Computed values

PH3 adsorbate on non-crystalline SiO2 with an areal density of 4.1 Si-CH3 groups per nm², adsorbed without dissociation, 0.69/nm²
functional: RPBE-D3//r2SCAN+rVV10
remark: not checked against measurements; one small patch, and a learned potential made the glass
energy of adsorption, negative when adsorption is favorable: -0.32 eV

HCl adsorbed on Si(111)-(1×1)-F with monolayer F termination of the top Si atoms, adsorbed without dissociation, 0.87/nm²
functional: RPA+rSE@PBEsol//r2SCAN+rVV10
remark: not checked against measurements; an idealized termination
energy of adsorption, negative when adsorption is favorable: -0.11 eV